Simulation summary

r2SCAN+D4 gives TiMo3Te8 [P-3m1] an atomic volume of 26 Å3/atom.
r²SCAN predicts that LiSn4Se8 [F-43m] has a magnetization M of 0.0 Bohr magnetons per atom.
r2SCAN+D4 predicts that Hg3Bi4 [R-3m] has an E_f of 0.0 eV per atom.
r2SCAN+rVV10 predicts that the (001) surface of AgReTe4 [P21/c] has a surface energy γ of 0.7 J/m².
r²SCAN gives the Ba3NF3(10-1) surface [P2_1/m] an IP of 2.9 eV.
HSE06 gives cesium stannate [Cmcm] a computed direct gap E_g^dir of 4.19 eV.
r²SCAN predicts that the BiPdO4(201) surface [Cmmm] has a surface energy γ of 0.9 J/m².
r²SCAN gives the Ca7Cu8ZnO16(100) surface [P4mm] (remark: perhaps lowered by a distortion) a surface energy γ of 1.1 J/m².